First-principles data

[DFT (PBEsol)] rs-CaO (16-f.u. supercell, 8 Ca replaced with Zn), one quasi-random cell, stress-free, space group P1, pseudocubic axes a ≤ b ≤ c (remark: the same calculation in PBEsol on the r2SCAN+rVV10 structure missed its lab check): optical permittivity along a = 4.51, optical permittivity along b = 4.43, optical permittivity along c = 4.39
[DFT-LDA] 1 Zr_Mg + 2 Li_Mg in 16-formula-unit rock-salt MgO, lowest arrangement found, stress-free, space group Cm, pseudocubic axes a ≤ b ≤ c (remark: the same calculation in PBEsol on the r2SCAN+rVV10 structure missed its lab check): optical permittivity along a = 3.32, optical permittivity along b = 3.31, optical permittivity along c = 3.32
[PBEsol on r2SCAN+rVV10 geometries] vanadium-doped TiO2 (anatase) with titanium vacancies (Ti sites per 12 f.u.: 4 substituted, 1 empty), lowest arrangement found, stress-free, space group P1, the ideal anatase cell's axes a ≤ b (remark: this method missed its lab check): optical permittivity along a = 6.93, optical permittivity along b = 6.76, optical permittivity along c = 6.27
[DFT (PBEsol)] In/W co-substituted rutile TiO2 (2 In and 1 W per 16 f.u., each replacing one Ti), lowest arrangement found, stress-free, space group P1, the ideal rutile cell's axes a ≤ b (remark: the same calculation in PBEsol on the r2SCAN+rVV10 structure missed its lab check; the rutile cell can't hold a distortion that may lower it): optical permittivity along a = 6.57, optical permittivity along b = 6.58, optical permittivity along c = 7.71
[PBEsol on r2SCAN+rVV10 geometries] Nd-substituted rutile TiO2 with interstitial hydrogen (16-f.u. supercell, 1 Nd_Ti, 1 H_i), lowest arrangement found, stress-free, space group P1, the ideal rutile cell's axes a ≤ b (remark: this method missed its lab check; the rutile cell is partly reconstructed; the rutile cell can't hold a distortion that may lower it): optical permittivity along a = 6.82, optical permittivity along b = 6.79, optical permittivity along c = 7.93
[DFT-LDA] perovskite BaZrO3 supercell of 8 formula units with 2 Zr replaced by Ta and 1 Ba removed, lowest arrangement found, stress-free, space group R-3m, pseudocubic axes a ≤ b ≤ c (remark: the same calculation in PBEsol on the r2SCAN+rVV10 structure missed its lab check): optical permittivity along a = 4.97, optical permittivity along b = 4.97, optical permittivity along c = 4.97
[DFT-LDA] perovskite BaZrO3 with 1 Y for Zr and 1 Ta for Zr in 8 formula units, lowest arrangement found, stress-free, space group P4/m, pseudocubic axes a ≤ b ≤ c (remark: the same calculation in PBEsol on the r2SCAN+rVV10 structure missed its lab check): optical permittivity along a = 4.87, optical permittivity along b = 4.87, optical permittivity along c = 4.95
[DFT-LDA] anatase TiO2/SiO2 (100) superlattice, 3 and 1 cation planes in turn, stress-free, space group Pmma, the ideal anatase cell's axes (remark: the same calculation in PBEsol on the r2SCAN+rVV10 structure missed its lab check): optical permittivity along a = 5.94, optical permittivity along b = 6.13, optical permittivity along c = 5.63